Simulation summary

## silicon (Fd$\bar{3}$m, no. 227), ordered alloy with Ge substituting for 1 of 32 Si atoms, Si$_{31}$Ge (I$\bar{4}$3m), uncharged cell, stretched in the [111] direction with all other strains free to relax
r2SCAN meta-GGA results
transverse strain perpendicular to the loading direction and to [1$\bar{1}$0] at 15% tensile strain: -1.5 %
transverse strain perpendicular to the loading direction and to [1$\bar{1}$0] at 17.5% tensile strain: -1.6 %
transverse strain perpendicular to the loading direction and to [1$\bar{1}$0] at 20% tensile strain: -1.7 %
transverse strain perpendicular to the loading direction and to [1$\bar{1}$0] at 22.5% tensile strain: -1.7 %

## carbon (Fd$\bar{3}$m, no. 227), tensile axis ∥ [111], all other σ$_{ij}$ = 0
r2SCAN meta-GGA results
transverse strain ε_[1$\bar{1}$0] under an applied tensile strain of 1%: 0.0 %
transverse strain ε_[1$\bar{1}$0] under an applied tensile strain of 2.5%: -0.1 %
transverse strain ε_[1$\bar{1}$0] under an applied tensile strain of 5%: -0.2 %
transverse strain ε_[1$\bar{1}$0] under an applied tensile strain of 7.5%: -0.3 %
transverse strain ε_[1$\bar{1}$0] under an applied tensile strain of 10%: -0.4 %
transverse strain ε_[1$\bar{1}$0] under an applied tensile strain of 12.5%: -0.5 %

## ruthenium monosilicide (Pm$\bar{3}$m, no. 221), tensile axis ∥ [111], all other σ$_{ij}$ = 0
r2SCAN meta-GGA results
transverse strain ε_[1$\bar{1}$0] under an applied tensile strain of 1%: -0.4 %
transverse strain ε_[1$\bar{1}$0] under an applied tensile strain of 2.5%: -0.8 %
transverse strain ε_[1$\bar{1}$0] under an applied tensile strain of 5%: -1.6 %
transverse strain ε_[1$\bar{1}$0] under an applied tensile strain of 7.5%: -2.2 %

## hafnium nitride (Fm$\bar{3}$m, no. 225), tensile axis ∥ [100], all other σ$_{ij}$ = 0
r2SCAN meta-GGA results
remark: past the first instability in r2SCAN
transverse strain perpendicular to the loading direction and to [010] at 8.8% tensile strain: -1.2 %
transverse strain perpendicular to the loading direction and to [010] at 10% tensile strain: -1.4 %
transverse strain perpendicular to the loading direction and to [010] at 11% tensile strain: -1.6 %
transverse strain perpendicular to the loading direction and to [010] at 12.5% tensile strain: -1.8 %
transverse strain perpendicular to the loading direction and to [010] at 15% tensile strain: -2.1 %